Computed values

HSE06 ΔSCF on r2SCAN+rVV10 geometries gives a surface Al atom (bonded to 3 O, and to Cl of the adsorbate; 0.2 Å below the adsorbate-free surface's top heavy atom) beside intact adsorbed BCl3 on Al2O3 (amorphous, bare surface) (adsorption density 0.90 nm⁻²) (remark: its lab check passed, but had no case like this; one small patch, and a learned potential made the glass; its calibration, in a metal, may not carry over; at best metastable, as a reacted form is lower; a bond of the surface opens) an Al 2p3/2 core ionization energy (relative to the vacuum level of the surface with no adsorbate, calibrated using one experimental peak) of 79.45 eV.
r2SCAN ΔSCF on r2SCAN+rVV10 geometries gives a surface Al atom (bonded to F and 3 N; 1.7 Å below the adsorbate-free surface's top heavy atom; one of 5 alike) beside intact adsorbed SiH2Cl2 on AlN(0001) with 3/4 ML of F (1 ML = one per top-layer Al atom) (adsorption density 1.00 nm⁻²) (remark: its lab check passed, but had no case like this; the slab has an unscreened polarization field; the slab's own field lowers the top's lines by roughly 0.55 eV against the substrate's; its calibration, in a metal, may not carry over; at best metastable, as a reacted form is lower; a bond of the surface opens) an Al 2p3/2 core ionization energy (relative to the vacuum level of the surface with no adsorbate, calibrated using one experimental peak) of 79.67 eV.
r2SCAN ΔSCF on r2SCAN+rVV10 geometries predicts that a surface Al atom (bonded to 9 Al, and to Mo of the adsorbate; 0.1 Å below the adsorbate-free surface's top heavy atom) beside intact adsorbed MoCl5 on clean Al(111) surface (adsorption density 0.91 nm⁻²) (remark: its lab check passed, but had no case like this; may be in another magnetic state) has an Al 2p3/2 core-level binding energy relative to EF (calibrated against one experimental peak) of 70.85 eV, a binding energy offset of the aluminum 2p3/2 photoemission peak from the substrate's own peak of -1.80 eV, an initial-state part of BE(Al 2p3/2) − BE(substrate Al 2p3/2) of -0.52 eV and a final-state contribution to the Al 2p3/2 core-level shift relative to the substrate peak of -1.28 eV.
HSE06 ΔSCF on r2SCAN+rVV10 geometries gives an Al atom (bonded to 2 C, and to F of the surface) of intact adsorbed AlMe3 on fluorinated (-111) face of monoclinic-phase HfO2 carrying 18.3 fluorine atoms per square nanometer (adsorption density 0.76 nm⁻²) (remark: its lab check passed, but had no case like this; the surface is metastable, as it has a lower form; partly dissociated, with a bond stretched by over 18%; its calibration, in a metal, may not carry over; at best metastable, as a reacted form is lower; a bond of the surface opens) an Al 2p3/2 core ionization energy (relative to the vacuum level of the surface with no adsorbate, calibrated using one experimental peak) of 80.47 eV.